{"formula": "FeIr2Rh", "sg": "I4/mmm", "case": "(100) surface, 5.7 Å film", "xc": "DFT-PBEsol", "work function [eV]": 5.18}
{"formula": "MgLa2Ir3Ge4", "sg": "C222", "case": "Pb substituting for Ge (site 1 of 3), 1 in 12", "xc": "GAM", "DOS near EF (about ±0.4 eV) [states/eV per atom]": 0.669}
{"formula": "Rh5Pd", "sg": "P4/mmm, No. 123", "case": "(110) facet, slab thickness = 7.6 Å", "xc": "hybrid DFT (HSE06)", "DOS near EF (about ±0.2 eV) [states/eV per atom]": 1.308}
{"formula": "NaCuZr2F11", "sg": "P-1, No. 2", "xc": "hybrid DFT (HSE06)", "calculated gap between the highest occupied and lowest unoccupied levels [eV]": 5.097, "maximum site-projected spin moment [Bohr magnetons]": 0.850}
{"formula": "Co5Cu2", "sg": "R-3m, No. 166", "case": "(11-20) facet, slab thickness = 3.7 Å", "xc": "r2SCAN+rVV10", "DOS near EF (about ±0.2 eV) [states/eV per atom]": 0.614, "electron spin polarization in an energy window around EF [%]": -63.58, "maximum site-projected spin moment [Bohr magnetons]": 2.100}
{"formula": "ZrTaC", "sg": "C2/m, No. 12", "case": "(110) facet, slab thickness = 6.1 Å", "xc": "AM05", "work function [eV]": 2.47}
{"formula": "TaCu", "sg": "P4/nmm, No. 129", "case": "(100) facet, slab thickness = 11.1 Å", "xc": "hybrid DFT (HSE06)", "DOS near EF (about ±0.2 eV) [states/eV per atom]": 0.611}
{"formula": "Rh2NiZn3", "sg": "P-3m1, No. 164", "xc": "hybrid DFT (HSE06)", "DOS near EF (about ±0.4 eV) [states/eV per atom]": 0.291}
{"formula": "Hf2Ge", "sg": "I4/mcm", "case": "Pd substituting for Ge, 25% Pd", "xc": "DFT (r2SCAN)", "lattice parameter a [Å]": 6.609, "unit cell dimension c [Å]": 5.315, "mean dopant–neighbour distance over the 10 closest atoms [Å]": 2.811, "relative change in volume per atom [%]": 0.799}
{"formula": "Nb2Co3Cu", "sg": "Ama2", "case": "(010) surface, 12.3 Å film", "xc": "DFT-PBEsol", "net spin moment [μ_B/atom]": 0.14}
{"formula": "Nb2WCo9", "sg": "P4/mmm, No. 123", "case": "neutral W vacancy, 48-atom simulation cell", "xc": "rVV10", "remark": "doubtful: the average over energy may be far from the value at the Fermi level itself, and can even change the other way", "DOS near EF (about ±0.4 eV) [states/eV per atom]": 1.183}
{"formula": "HfTaNbC3", "sg": "P3m1", "case": "neutral O interstitial, 48-atom cell, from the pure elements", "xc": "DFT (r2SCAN)", "remark": "doubtful", "formation energy E_f [eV]": 0.58}
{"formula": "Rb2CaBr4", "sg": "C2/m, No. 12", "case": "substitutional Te on the Br site (next to 2 Ca), 1 out of 20", "xc": "DFT (r2SCAN)", "ΔE_sub [eV]": 3.04}
{"formula": "MgCd7Te8", "sg": "Cm", "case": "S substituting for Te (site 3 of 8), 1 in 24", "xc": "hybrid DFT (HSE06)", "calculated widest gap in the density of states around EF [eV]": 1.559, "calculated gap between the highest occupied and lowest unoccupied levels [eV]": 1.559}
{"formula": "GaAlB2P4", "sg": "Pm, No. 6", "case": "neutral P vacancy (site 2 of 4), 64-atom simulation cell", "xc": "r2SCAN+rVV10", "calculated widest gap in the density of states around EF [eV]": 0.259, "calculated gap between the highest occupied and lowest unoccupied levels [eV]": 0.000}
{"formula": "IrPdNi2Si2", "sg": "P4mm, No. 99", "case": "neutral antisite Ni on the Pd sublattice, 24-atom simulation cell", "xc": "mTASK", "DOS near EF (about ±0.4 eV) [states/eV per atom]": 0.340}
{"formula": "Ta2Se", "sg": "P4/nmm", "case": "Mg substituting for Ta (13-fold site), 1 in 16", "xc": "HSE06+D3(BJ)", "remark": "doubtful: it includes the strain energy of another functional's geometry", "ΔE_sub [eV]": -0.18}
{"formula": "CdZn2S3", "sg": "P6_3mc, No. 186", "xc": "DFT-PBEsol", "calculated widest gap in the density of states around EF [eV]": 1.474, "calculated gap between the highest occupied and lowest unoccupied levels [eV]": 1.474}
{"formula": "In3AlSb4", "sg": "R3m", "case": "Se substituting for Sb (site 2 of 8), 12.5% Se", "xc": "hybrid DFT (HSE06)", "calculated gap between the highest occupied and lowest unoccupied levels [eV]": 0.000}
{"formula": "Ba2Mg4Sn3Ge", "sg": "P-4m2, No. 115", "case": "neutral Sn vacancy (4-fold site), 30 atoms per supercell, pure elements as reference", "xc": "DFT-PBEsol", "formation energy E_f [eV]": 0.82}
{"formula": "LaTi2Ga4", "sg": "I4/mmm, No. 139", "case": "(100) facet, slab thickness = 6.8 Å", "xc": "DFT-PBEsol", "DOS near EF (about ±0.2 eV) [states/eV per atom]": 1.159}
{"formula": "TaN", "sg": "P-62m", "case": "Ce substituting for Ta (3-fold site), 1 in 18", "xc": "mBEEF", "remark": "doubtful: it includes the strain energy of another functional's geometry", "ΔE_sub [eV]": 1.05}
{"formula": "MgAlGaSe2Te2", "sg": "C2, No. 5", "xc": "mTASK", "remark": "doubtful", "direction-averaged hole mass mh (harmonic mean) [mₑ]": 0.459}
{"formula": "Be2HgZn3S6", "sg": "C2", "case": "(100) surface, 16.7 Å film", "xc": "DFT-PBEsol", "electron affinity (EA) [eV]": 3.84}